W2Mo2Si5Ge3 in I4mm, #107; r2SCAN+rVV10 (remark: doubtful: it includes the strain energy of another functional's geometry); energy of mixing ΔE_mix (reference states: WMoGe4 and WMoSi4, both in space group P4/mmm): 24.85 meV/atom